Simulation summary

Compound	Space group	System	Method	Result
CoGaGe	Pnma	As substituting for Ge, 25% As	r²SCAN	unit-cell edge length a 7.832 Å; b-axis length 3.991 Å; lattice parameter c 5.555 Å; mean dopant–neighbour distance over the 10 closest atoms 2.663 Å; per-atom volume change ΔV/V_0 0.789 %
BaPbI	R-3m	-	r2SCAN+D3(BJ)	unit-cell edge length a 4.958 Å; lattice parameter c 36.99 Å; calculated density 5.964 g/cm3; mean nearest-neighbour distance 3.317 Å; mean interlayer distance 12.33 Å
gamma-indium(II) selenide	R3m, rhombohedral	In-site Ca (Ca_{In}) (site 1 of 2), 1 in 14	r2SCAN+D3(BJ)	unit-cell edge length a 4.037 Å; mean dopant–neighbour distance over the 4 closest atoms 2.884 Å; per-atom volume change ΔV/V_0 0.302 %
PtRu	P4/mmm, tetragonal	-	r²SCAN	unit-cell edge length a 2.714 Å; lattice parameter c 3.908 Å